Calculated properties

* P63/mmc Tm(0001) on R-3m PtCoO2(01-12): r2SCAN+rVV10 work of separation 4.70 J/m², shortest distance across 2.04 Å, contact potential -1.54 eV
* R-3m PtCoO2(0001) on Cmcm ZrGe2(021): r2SCAN+rVV10 work of separation 4.90 J/m², shortest distance across 2.29 Å, contact potential 0.329 eV
* nickel (100) [Fm-3m] on top of SrHg (100) [Pm-3m]: r2SCAN+rVV10 work of separation 2.58 J/m², shortest distance across 2.47 Å, contact potential 1.15 eV
* iridium monosilicide (010) [Pnma] on top of tantalum hemicarbide (0001) [P-3m1]: r2SCAN+rVV10 work of separation 5.32 J/m², shortest distance across 2.57 Å, contact potential -0.0909 eV
* thulium (0001) [P63/mmc] on top of cobalt aluminide (111) [Pm-3m]: r2SCAN+rVV10 work of separation 4.41 J/m², shortest distance across 2.37 Å, contact potential -1.03 eV
* Ag(111) on WO3(−101) (monoclinic tungsten trioxide structure): r2SCAN+rVV10 (remark: this method failed a lab check: a work of adhesion's change between two substrates) work of separation 0.660 J/m², work of adhesion (at most twice the metal's surface energy) 0.658 J/m², contact angle 118 degrees
* Pt2Te3 (0001) [R-3m] on top of hafnium dihydride (101) [I4/mmm]: r2SCAN+rVV10 work of separation 1.02 J/m², shortest distance across 2.50 Å, contact potential 0.916 eV
* Pm-3m LaCd(110) on Fm-3m Cu(111), fit 2: r2SCAN+rVV10 work of separation 2.52 J/m², shortest distance across 2.58 Å, contact potential -1.70 eV
* LaAsTe (001) [Pnma] on top of gallium arsenide (100) [F-43m]: r2SCAN+rVV10 work of separation 0.890 J/m², shortest distance across 2.69 Å, interface dipole -0.594 eV
* sodium (110) [Im-3m] on top of CoPt (101) [P4/mmm], lattice match 3: r2SCAN+rVV10 work of separation 1.64 J/m², shortest distance across 2.75 Å, contact potential -2.22 eV
* calcium cyanamide (01-12) [R-3m] on top of hafnium oxide (001) [P42/nmc]: r2SCAN+rVV10 work of separation 1.12 J/m², shortest distance across 2.24 Å, interface dipole -1.58 eV
* Re(0001) on Y2SiO5(−111) (X2 oxyorthosilicate structure): r2SCAN+rVV10 (remark: this method failed a lab check: a work of adhesion's change between two substrates) work of separation 1.30 J/m², work of adhesion (at most twice the metal's surface energy) 1.30 J/m², contact angle 127 degrees
* gallium oxide (100) [C2/m] on top of silver aluminum sulfide (101) [I-42d]: r2SCAN+rVV10 work of separation 0.625 J/m², shortest distance across 1.87 Å, interface dipole -1.27 eV
* Bi2Al4O9 (010) [Pbam] on top of SiGe (110) [F-43m]: r2SCAN+rVV10 work of separation 0.998 J/m², shortest distance across 1.65 Å, interface dipole -1.87 eV
* zinc telluride (110) [F-43m] on top of KSmS2 (10-14) [R-3m]: r2SCAN+rVV10 work of separation 0.398 J/m², shortest distance across 2.38 Å, interface dipole 1.14 eV
* yttrium sesquicarbide (110) [I-43d] on top of chromium (110) [Im-3m]: r2SCAN+rVV10 work of separation 3.09 J/m², shortest distance across 1.93 Å, contact potential -2.02 eV
* F-43m AlSb(111)B on R-3c Ga2O3(0001): r2SCAN+rVV10 work of separation 1.94 J/m², shortest distance across 1.76 Å, interface dipole 0.655 eV
* gold (100) [Fm-3m] on top of tetraindium triselenide (010) [Pnnm]: r2SCAN+rVV10 (remark: this method failed a lab check: work of separation) work of separation 0.707 J/m²
* strontium fluoride (110) [Fm-3m] on top of germanium (110) [Fd-3m], lattice match 2: r2SCAN+rVV10 work of separation 0.517 J/m², shortest distance across 2.05 Å, interface dipole -2.99 eV
* BaAgSb (10-10) [P63/mmc] on top of silver indium oxide (01-12) [R-3m]: r2SCAN+rVV10 work of separation 0.695 J/m², shortest distance across 2.33 Å, interface dipole -0.707 eV
* nickel monosilicide (001) [Pnma] on top of aluminum antimonide (110) [F-43m]: r2SCAN+rVV10 (remark: this method failed a lab check: work of separation) work of separation 1.45 J/m²
* TiAlN2 (001) [P4/mmm] [rock salt (100)] on top of titanium nitride (100) [Fm-3m]: r2SCAN+rVV10 work of separation 4.04 J/m², shortest distance across 2.04 Å, contact potential -1.08 eV
* dysprosium chloride (010) [Cmcm] on top of silicon (110) [Fd-3m]: r2SCAN+rVV10 work of separation 0.203 J/m², shortest distance across 3.43 Å, interface dipole -0.314 eV
* Fm-3m BaTe(100) on Pa-3 MgTe2(100): r2SCAN+rVV10 work of separation 0.461 J/m², shortest distance across 3.40 Å, interface dipole -1.08 eV